DFT results

AgBiO₂ in #15 | r2SCAN | me* 0.56 m_e
spinel trisilicon tetranitride, under an applied pressure of 16 GPa | revPBE | me* 0.38 m_e; vs expt.: Si3N4 (amorphous): electron mass = 0.5 m_e (film, approximate value)